Simulation summary

According to DFT (PBEsol), Pd2In (R3m) has a lowest Γ-point phonon frequency excluding acoustic modes (imaginary reported as negative) of 94.06 cm⁻¹, an ab-plane electron-phonon resistivity at room temperature of 8.430 micro-ohm cm, a ρph(300 K) along c of 9.465 micro-ohm cm, an electron-phonon coupling strength λ of 0.269 and an electron mean free path at room temperature of 13.08 nm. At the PET-OMAD-S+D3(BJ) (machine-learned potential) level, Cd3Hg2STe4 (R3m) shows a lowest Γ-point phonon frequency excluding acoustic modes (imaginary reported as negative) of 14.58 cm⁻¹.